Simulation summary

[CCSD(T)//ωB97X-D3(BJ)] the gas-phase dissociative ionization e⁻ + SeO2F2 → SeOF2⁺ + O + 2 e⁻ (remark: not checked against measurements): Eth (thermochemical, 0 K) = 14.19 eV
[r²SCAN] orthorhombic Rh5Si3 (Pbam, no. 55), at the r2SCAN equilibrium geometry, lattice constants ordered c < a < b: areal ballistic conductance for transport normal to the (111) plane = 0.428 ×10¹⁵ S/m²
[PBEsol ΔSCF on r2SCAN geometries] HfZrO4 (Pc), F on O's site next to interstitial H, polar orthorhombic phase, Hf and Zr in alternate (001) planes, charge -2, on the O site with 2 Zr at 2.04 to 2.16 Å and 1 Hf at 2.13 Å, atom: O with 2 Hf at 2.05 to 2.14 Å and 2 Zr at 2.06 to 2.88 Å, 2.7 Å from the defect (remark: such values missed their lab check): oxygen 1s core-electron binding energy minus its value at the same site in the defect-free lattice = -0.64 eV, O 1s XPS chemical shift vs. the mean of all oxygen sites in the defect-free crystal = -0.42 eV
[HSE06 on r2SCAN geometries] In-Ga-Zn oxide (amorphous, 2:2:1 metal atomic ratio), In atom (bonded to 5 O and 1 H; to 5 O without the defect; 1.86 Å from the defect) at interstitial H (charge -1; as H on metal; nearest metals Ga at 1.8 Å, In at 1.9 Å, Ga at 2.8 Å, In at 3.1 Å and In at 3.3 Å) (remark: such values missed their lab check, which had only other elements; a learned potential made the glass; usually not the lowest form at this charge): indium-115 quadrupolar coupling C_Q = -242 MHz
[ωB97X-D3(BJ)] gaseous RuS3⁺, doublet, rearranged, cation of: ruthenium trisulfide: zero-point energy correction = 0.137 eV
[PW6B95-D3(BJ)//ωB97X-D3(BJ)] protonolysis reaction RuOF4(g) + HCl(g) → RuOClF3(g) + HF(g) (remark: the same calculation in ωB97M-V missed its lab check on transition metals' reaction enthalpies): enthalpy of reaction at 298 K = -42.6 kJ mol⁻¹
[ωB97M-V//ωB97X-D3(BJ)] the gas-phase dissociative electron attachment e⁻ + iPr-fmd → (CH3)2CHNCH⁻ + NiPr, parent molecule: the neutral radical of the N,N'-diisopropylformamidinato ligand (remark: not checked against measurements): Eth (thermochemical, 0 K) = 2.99 eV
[rev-vdW-DF2] layer of atomic H on the Ir(111) surface, H coverage of 10.3 atoms/nm² (remark: this method missed its lab check on pure metals): mean adsorption energy per H atom (H taken from gaseous ½ H2, negative if exothermic) = -0.40 eV
[optB88-vdW//rev-vdW-DF2] CH3I adsorbed on Si-terminated tetragonal WSi2(112) (remark: the same calculation in rev-vdW-DF2 missed its lab check on binding energies): ΔG_ads (harmonic approximation, 200 °C, 10 Pa) = 0.53 eV, ΔG_ads (harmonic approximation, 300 °C, 10 Pa) = 0.74 eV, ΔG_ads (harmonic approximation, 400 °C, 10 Pa) = 0.95 eV
[ωB97M-V//ωB97X-D3(BJ)] gas-phase electron-impact dissociative ionization CF3CF2CH3 + e⁻ → F⁺ + CH3CF2CF2 + 2e⁻, parent molecule: 1,1,1,2,2-pentafluoropropane: Eth (thermochemical, 0 K) = 22.85 eV
[HSE] hafnon (hafnium(IV) silicate), H interstitial complexed with a substitutional B impurity at the Si site (H_i–B_Si), lowest-energy configuration for each charge state (remark: the pair may not be bound; not checked against measurements): E(0/2-) - E_VBM = 5.77 eV, pressure dependence of the (0/-2) level above EV, d(ET − EV)/dP = 18 meV/GPa, d(EC − ET)/dp, 0/-2 level = 7 meV/GPa
[LAK on r2SCAN geometries] amorphous InGaZnO4 (cooled at 3 K/ps), In atom (bonded to 6 O; 3.88 Å from the defect) at an O vacancy (charge 0; the missing O was bonded to 1 In, 1 Ga and 1 Zn; nearest metals Ga at 1.5 Å, Zn at 1.8 Å, In at 1.8 Å, In at 3.4 Å and Zn at 3.4 Å) (remark: such values missed their lab check, which had only other elements; a learned potential made the glass): indium-115 quadrupolar coupling C_Q = 205 MHz
[r2SCAN on HSE06 geometries] 4H-carborundum, O interstitial (O_i), 4H polytype, charge +1, spin 1/2, about Cs symmetry, nucleus: O with 1 C at 1.39 Å and 2 Si at 1.76 Å, part of the defect, 1.39 Å from the atom with the most spin (remark: in a test radical the isotropic part was over 25% off the all-electron value): isotropic hyperfine interaction with the oxygen-17 nucleus = -14.1 MHz, ¹⁷O anisotropic hfi parameter (A∥ − a)/2 = -9.60 MHz
[transition-state theory on ωB97M-V//r2SCAN+rVV10] clean GaP(001)-2×4 with mixed dimers, reaction PH3(g) → PH2* + H* (dissociative adsorption; PH2 goes to the Ga atom and H to the P atom) at the two atoms of one dimer (bare Ga and bare P), 2.36 nm² cell (remark: r2SCAN+rVV10 missed its lab check on barriers): decadic logarithm of the rate per available site in 1/s, from the gas phase over the barrier, at 1 Torr and 400 °C = -2.1, decadic logarithm of the rate per available site in 1/s, from the gas phase over the barrier, at 1 Torr and 550 °C = -1.1, decadic logarithm of the rate per available site in 1/s, from the gas phase over the barrier, at 1 Torr and 700 °C = -0.5, log10 k (s⁻¹) for barrier crossing from the adsorbed state, 400 °C = 3.7, log10 k (s⁻¹) for barrier crossing from the adsorbed state, 550 °C = 5.3, log10 k (s⁻¹) for barrier crossing from the adsorbed state, 700 °C = 6.4
[r2SCAN-D4//PBE0-D3(BJ)] gas-phase reaction InMe2(NMe2) → InMe(NMe2) + Me (remark: not checked against measurements): bond-breaking enthalpy at 298 K = 240.7 kJ mol⁻¹
[PBE0-D3(BJ)//ωB97X-D3(BJ)] gaseous Si(OMe)2, name: dimethoxosilicon (remark: not checked against measurements): VIE = 9.05 eV, ionization energy (adiabatic) = 8.42 eV